CH2CCHC* dissociation into CH2C* and CHC* on N-precovered Ir(111) (3.9 N/nm²) (1.03 nm² cell) was studied in harmonic transition-state theory on optB88-vdW//rev-vdW-DF2 (remark: the same calculation in rev-vdW-DF2 missed its lab check on clean surfaces' barriers), where its decadic logarithm of the forward rate coefficient in s⁻¹ at 200 °C equals -1.1, its decadic logarithm of the forward rate coefficient in s⁻¹ at 300 °C equals 1.5, its decadic logarithm of the forward rate coefficient in s⁻¹ at 400 °C equals 3.4 and its 300 °C reverse rate constant per site at unit coverages, log10(k/s⁻¹) equals 4.2.
Within harmonic transition-state theory on optB88-vdW//rev-vdW-DF2, the reaction HCHO* → CH2* + O* on Mo(110) precovered with 1.7 PhEt per nm² (1.75 nm² cell, PhEt: ethylbenzene) (remark: the same calculation in rev-vdW-DF2 missed its lab check on clean surfaces' barriers; the search may have missed a lower arrangement of the layer) is found to have a decadic logarithm of the forward rate coefficient in s⁻¹ at 200 °C of 9.1, a decadic logarithm of the forward rate coefficient in s⁻¹ at 300 °C of 9.8, a decadic logarithm of the forward rate coefficient in s⁻¹ at 400 °C of 10.3 and a 300 °C reverse rate constant per site at unit coverages, log10(k/s⁻¹) of -5.5.
Within harmonic transition-state theory on r2SCAN+rVV10//rev-vdW-DF2, the reaction Ru(acac)2(CO)2* + O* → Ru(acac)2(CO)* + CO2* on Ru(10-11) (acac: acetylacetonate) (remark: the same calculation in rev-vdW-DF2 missed its lab check on barriers; the barrier may be far too high, as the path may not begin at the reactant's lowest pose; only an estimate, as no saddle converged) is found to have a log10 of the forward reaction rate per site in s⁻¹ at unit coverages and 200 °C of -7.8, a log10 of the forward reaction rate per site in s⁻¹ at unit coverages and 300 °C of -4.0, a log10 of the forward reaction rate per site in s⁻¹ at unit coverages and 400 °C of -1.3 and a 300 °C reverse rate constant per site at unit coverages, log10(k/s⁻¹) of -0.5.
Within harmonic transition-state theory on r2SCAN+rVV10//rev-vdW-DF2, the reaction HCOOH* → HCO* + OH* on Rh(111) precovered with 1.9 (MeCp) per nm² (1.57 nm² cell) (remark: the same calculation in rev-vdW-DF2 missed its lab check on clean surfaces' barriers; the slab's lower magnetic state isn't used) is found to have a decadic logarithm of the forward rate coefficient in s⁻¹ at 200 °C of 9.3, a decadic logarithm of the forward rate coefficient in s⁻¹ at 300 °C of 9.8, a decadic logarithm of the forward rate coefficient in s⁻¹ at 400 °C of 10.1 and a 300 °C reverse rate constant per site at unit coverages, log10(k/s⁻¹) of 6.7.
Within harmonic transition-state theory on r2SCAN+rVV10//rev-vdW-DF2, breakdown of CH2CH already adsorbed on Hf/N-terminated HfN(100) into CH2* and CH* (remark: the same calculation in rev-vdW-DF2 missed its lab check on barriers) is found to have a decadic logarithm of the forward rate coefficient in s⁻¹ at 200 °C of -6.1, a decadic logarithm of the forward rate coefficient in s⁻¹ at 300 °C of -2.8, a decadic logarithm of the forward rate coefficient in s⁻¹ at 400 °C of -0.4 and a 300 °C reverse rate constant per site at unit coverages, log10(k/s⁻¹) of 4.9.